First-principles data

| formula | system | theory | result |
|---|---|---|---|
| [TeF(OH)₃(H₂O)] dissolved in water | distorted tetragonal pyramidal, singlet | ωB97M-V/SMD//B3LYP-D4 with no outer waters | WBI of the Te-F bond 0.39; lowest Te–OH WBI 0.62; highest WBI among the Te–OH bonds 0.74; Te–O(water) Wiberg bond order 0.09 |
| TeO₂F₂(OH)₂²⁻ (aq) | octahedral, spin multiplicity 1 | ωB97M-V/SMD//B3LYP-D4 with no outer waters | WBI of the Te-F bond 0.37; minimum Te=O Wiberg bond order 0.91; largest Wiberg bond order between Te and an oxo ligand 0.92; Te–OH Wiberg bond index 0.53 |